r²SCAN+rVV10 gives the etch step (*Si)2(*SiCl)CCl + Cl(g) → (*Si)(*SiCl)CCl2 + *Si• (Cl• breaking the C-Si back bond, from the C side; C in place of the reacting Si atom) on (2×1)-reconstructed Si(100) carrying one Cl on every dimer atom (simulation cell with a 1.18 nm² cross-section parallel to the surface) (remark: not checked against measurements; other bonds change too; without the halogen atom's spin-orbit coupling) an energy of the product relative to the separated reactants of -1.40 eV.

hybrid DFT (HSE06) predicts that the F(O)–Ge(La) pair in hexagonal La2O3 (P-3m1) (defect charge +1, S = 1/2, O position (6 × La, d_avg = 2.73 Å), ~Cs point symmetry) (remark: this charge is never the stable one) has a sum of F atomic spin populations of 0.02 electrons, a sum of Ge atomic spin populations of 0.43 electrons, a sum of La atomic spin populations of 0.06 electrons and a sum of O atomic spin populations of 0.50 electrons.

r²SCAN ΔSCF on r²SCAN+rVV10 geometries gives a surface Ru atom (bonded to 2 H and 9 Ru, and to 2 C of the adsorbate; 0.2 Å above the adsorbate-free surface's top heavy atom) beside intact adsorbed C2H2 on H/Ru(0001) (1 ML, fcc hollow) (adsorbed at an areal density of 0.99/nm²) (remark: at best metastable, as a reacted form is lower; a bond of the surface opens) a Ru 3d5/2 binding energy (referenced to the Fermi level, calibrated to one measured line) of 279.99 eV, a Ru 3d5/2 binding energy shift relative to the substrate peak of -0.01 eV, an initial-state component of the Ru 3d5/2 binding energy shift with respect to the substrate line of -0.04 eV and a final-state (screening) contribution to the Ru 3d5/2 binding energy shift from the substrate line of 0.03 eV.

RPBE//r²SCAN+rVV10 predicts that the reaction Co* + F* + SiCl4(g) → CoCl* + SiFCl3(g) at a top Co atom (originally bonded to 5 F) on CoF2(110) (1.25 nm² cell) (remark: not checked against measurements; its electronic state is in doubt) has a ΔE of ligand uptake of -0.73 eV.

HISS predicts that an F-containing O vacancy near the interface of Al2O3 on an As-terminated In0.5Ga0.5As(001) surface (in amorphous Al2O3, 5.2 Å from interface 1, where the upper (001) face of In0.5Ga0.5As, terminated by As, meets Al2O3) (remark: one site in one model; not checked against measurements) has an energy released on binding a free F atom, with the defect in charge state +1 both before and after of 7.00 eV.

rev-vdW-DF2 with HSE06 band edges gives Sr on Sb's site in stibnite Sb2S3 (Pnma) (on the 4c site with 6 S neighbours at a mean 2.84 Å, with the pure elements as reservoirs) (remark: not checked against measurements) a defect formation energy E^f for a mid-gap Fermi level of -3.81 eV and a most stable charge state with the Fermi level at midgap of -1 e.

r²SCAN+rVV10 with HSE06 band edges predicts that a Ni(Cd) center in ordered Mg0.75Cd0.25Te (P-43m) (ordered alloy, chemical potentials referenced to the elemental phases) (remark: not checked against measurements) has a defect formation energy E^f for a mid-gap Fermi level of 1.61 eV and a most stable charge state with the Fermi level at midgap of 0.00 e.

HSE06 ΔSCF on r²SCAN+rVV10 geometries predicts that an Al atom (bonded to 3 C, and to O of the surface) of intact adsorbed AlEt3 on F/a-HfO2 at 6.7 F atoms nm⁻² (adsorbed at an areal density of 0.84/nm²) (remark: not checked against measurements; one small patch, and a learned potential made the glass; the surface is metastable, as it has a lower form) has an Al 2p3/2 core-level shift (CLS) referenced to Al with 3 bonded C neighbors in the isolated AlEt3 molecule of -0.82 eV.